Computed values

Compound  Space group  Method  Result
NaGeP  P63mc  GGA-PBEsol  lowest ω_opt(Γ) (< 0 if imaginary) 48.49 cm-1
La3Zn2Ga  Cmmm  GGA-PBEsol  DOS near E_F (about ±0.4 eV) 0.911 states/eV per atom